Calculated properties

NiB in Pnma, (010) surface, 8.9 Å film; r2SCAN; average nearest-neighbor distance: 1.921 Å; film thickness t from the outermost nuclear positions: 7.266 Å; minimum distance between any two atoms: 1.762 Å
Rh4TiMg3 in R-3m, no. 166, (11-20) surface plane, slab thickness = 8.7 Å; r2SCAN; average nearest-neighbor distance: 2.563 Å; film thickness t from the outermost nuclear positions: 6.950 Å; minimum distance between any two atoms: 2.493 Å
Ru2Al3 in I4/mmm, (101) surface, 9.0 Å film; r2SCAN; average nearest-neighbor distance: 2.501 Å; film thickness t from the outermost nuclear positions: 8.072 Å; minimum distance between any two atoms: 2.435 Å
CuUPO in P4/nmm, no. 129, (100) surface plane, slab thickness = 7.4 Å; PBEsol; average nearest-neighbor distance: 2.223 Å; film thickness t from the outermost nuclear positions: 5.881 Å; minimum distance between any two atoms: 2.129 Å
Ni2PtB in Cmcm, no. 63, (010) surface plane, slab thickness = 8.3 Å; r2SCAN; average nearest-neighbor distance: 2.063 Å; film thickness t from the outermost nuclear positions: 7.024 Å; minimum distance between any two atoms: 2.003 Å
CaPdGe in P21/c, (010) surface, 11.4 Å film; r2SCAN; average nearest-neighbor distance: 2.623 Å; film thickness t from the outermost nuclear positions: 10.10 Å; minimum distance between any two atoms: 2.432 Å
B2 AlY, (110) surface plane, slab thickness = 10.1 Å; r2SCAN; average nearest-neighbor distance: 3.099 Å; film thickness t from the outermost nuclear positions: 8.038 Å; minimum distance between any two atoms: 3.083 Å
Y6CSe5 in C2/m, no. 12, (010) surface plane, slab thickness = 5.9 Å; r2SCAN; average nearest-neighbor distance: 2.654 Å; film thickness t from the outermost nuclear positions: 4.214 Å; minimum distance between any two atoms: 2.445 Å
Au3Hf2 in P4/nmm, no. 129, (100) surface plane, slab thickness = 3.5 Å; r2SCAN; average nearest-neighbor distance: 2.686 Å; film thickness t from the outermost nuclear positions: 3.456 Å; minimum distance between any two atoms: 2.652 Å
Mg2HfO4 in C2/m, (110) surface, 12.6 Å film; HSE06; average nearest-neighbor distance: 1.936 Å; film thickness t from the outermost nuclear positions: 11.95 Å; minimum distance between any two atoms: 1.831 Å
AgV2O6 in P-1, no. 2, (100) surface plane, slab thickness = 10.4 Å; PBEsol; average nearest-neighbor distance: 1.736 Å; film thickness t from the outermost nuclear positions: 8.963 Å; minimum distance between any two atoms: 1.656 Å
Al2Pt3La in Cmcm, no. 63, (110) surface plane, slab thickness = 6.3 Å; r2SCAN; average nearest-neighbor distance: 2.532 Å; film thickness t from the outermost nuclear positions: 5.865 Å; minimum distance between any two atoms: 2.438 Å